First-principles data

[HSE06] rhombohedral B2AsP in R3m, rhombohedral: calculated smallest direct band-gap energy E_g,dir = 3.40 eV, calculated SOC-corrected band gap = 1.46 eV
[r2SCAN] monoclinic TiGe3O8 in C2/m, monoclinic: volume per atom = 9.6 Å³/atom